Within r2SCAN on HSE06 geometries, C(i)–Pt(Si) in elemental silicon (charge -1, spin 1/2, about Cs symmetry, nucleus: Si with 4 Si at 2.33 to 2.37 Å, 3.29 Å from the atom with the most spin, mean of 2 alike) (remark: the isotropic part lacks core polarization) is found to have a ²⁹Si isotropic hf coupling (A_xx + A_yy + A_zz)/3 of -55.3 MHz and a b(²⁹Si) (A∥ = a + 2b) of -5.22 MHz.

An O atom (neighbours Ga at 1.77 Å (which has 4 O), Ga at 1.79 Å (4 O); 2.46 Å from the defect) at an O vacancy (charge 0; the missing O was bonded to 1 In, 2 Ga and 1 Zn; nearest metals Ga at 1.6 Å, In at 2.1 Å, Ga at 2.2 Å, Zn at 2.5 Å and Ga at 2.9 Å) in a-InGaZnO4 at a low density of 4.75 g/cm³ was studied in r2SCAN ΔSCF (remark: not checked against measurements; a learned potential made the glass), where its ΔBE(O 1s) relative to the O mean in the defect-free film equals -0.93 eV.

the gas-phase dissociative ionization e⁻ + SiMe3(NHtBu) → SiMe3⁺ + NHtBu + 2 e⁻ was studied in r2SCAN-D4//ωB97X-D3(BJ) (remark: not checked against measurements), where its 0 K thermochemical threshold energy equals 10.31 eV.

the gas-phase dissociative ionization e⁻ + MeNH2 → CH2NH2⁺ + H + 2 e⁻ (parent molecule: methylamine) was studied in PBE0-D3(BJ)//ωB97X-D3(BJ), where its 0 K thermochemical threshold energy equals 10.14 eV.

ZrO2 in the tetragonal P42/nmc phase with 6.25% silicon substitution on the cation sublattice (epitaxially strained to the (111) plane of the polar phase at +2% biaxial strain, in its own lowest-energy orientation, single Zr30Si2O64 SQS) was studied in LDA (remark: the same calculation in r2SCAN+rVV10 missed its lab check; the tetragonal cell is distorted, and is tetragonal only on average), where its ⟨ε^S⟩, static relative permittivity equals 31.0, its zero-frequency out-of-plane permittivity, strain-clamped, with the fourfold axis roughly 55° from the film normal equals 24.9, its smallest principal static relative permittivity, strain-clamped equals 22.2, its intermediate principal static dielectric constant (strain-clamped) equals 30.9 and its largest eigenvalue of the static dielectric tensor at fixed strain equals 39.7.

HF attack on a Ge(SiH3)2(OH)-SiH3 cluster representing SiGe with Ge–Si bond rupture in aqueous medium (direct reaction in 1 M etchant without forming an adduct, 3 extra explicit solvent waters) was studied in r2SCAN-D4/SMD//B3LYP-D4 (remark: this method missed its lab check; ωB97M-V's barriers for Ge and SiGe are far above those from measured etch rates), where its Δ‡G at 25 °C (greatest increase from the reactants or any preceding local minimum) equals 150.0 kJ/mol and its base-10 logarithm of the per-bond Eyring rate in s⁻¹ at 25 °C and an etchant concentration of 1 mol L⁻¹ equals -13.5.

Within r2SCAN, an In atom (bonded to 5 O; 2.55 Å from the defect) at an O vacancy (charge +2; the missing O was bonded to 2 In and 2 Zn; nearest metals Zn at 1.7 Å, In at 2.6 Å, Ga at 3.0 Å, Zn at 3.1 Å and Zn at 3.2 Å) in amorphous In-Ga-Zn oxide (In:Ga:Zn = 1:1:2) (remark: not checked against measurements; a learned potential made the glass; includes a lasting rearrangement of the glass; without the cell's charged background, about 0.2 eV higher per unit of positive charge; with the core hole its sign may differ) is found to have an initial-state In 1s binding energy relative to the average for indium in the defect-free film of 0.72 eV and a change in the atom's initial-state In 1s binding energy on introducing the defect of 0.91 eV.

Within RPBE on r2SCAN geometries, Mo diffusion via vacancies in cubic nickel monoaluminide (#221) (substitutional on the Ni site, paired with V_Ni) (remark: not checked against measurements) is found to have an impurity–vacancy binding energy (positive if attractive) of 0.10 eV.

Within rev-vdW-DF2, the band of the bend of GeH bonded to three Ge (2 modes per cell) at the reacting site before the step SiH2Cl2(g) → SiHCl2* + H* (at two bonded surface atoms (bare Ge and bare Ge)) on otherwise H-saturated Ge(110) surface (A_cell = 1.4 nm²) is found to have a harmonic vibrational frequency (intensity-weighted average) of 546 cm⁻¹.

An O atom (bonded to 4 Zn at 1.85 to 2.00 Å) in amorphous In-Ga-Zn oxide (In:Ga:Zn = 1:2:1) (defect-free, quenched sample 4) was studied in r2SCAN (remark: such values missed their lab check; a learned potential made the glass), where its ¹⁷O QCC (C_Q) equals -2.00 MHz and its quadrupolar asymmetry equals 0.66.

gaseous ZrCpBr2 (name: dibromo(cyclopentadienyl)zirconium) was studied in PBE0-D3(BJ)//ωB97X-D3(BJ) (remark: not checked against measurements; a ground state's spin is unsure), where its electron affinity (adiabatic) equals 1.14 eV and its anion VDE equals 1.33 eV.

Within HISS, oxygen vacancy near the interface of (0001)-oriented GaN with Al2O3 (Ga-face (0001) GaN/a-Al2O3 interface 1, site 4.8 Å into the Al2O3, bonded to 3 Al) (remark: one site in one model; a lower structure may be missing; the same calculation in HSE06 missed its lab check) is found to have an E_t − E_v (+2/0), GaN of 2.59 eV.